Within transition-state theory on PBEsol, an isolated Pt adatom at the A step of stepped Zr(0001) (square microfacet) (remark: the same calculation in r2SCAN+rVV10 missed its lab check on barriers) is found to have a hopping rate per path for step descent at 25 °C of 8.9e-11 s⁻¹, a hopping rate per path for step descent at 100 °C of 2.8e-06 s⁻¹, a hopping rate per path for step descent at 250 °C of 0.37 s⁻¹ and a hopping rate per path for step descent at 400 °C of 250 s⁻¹.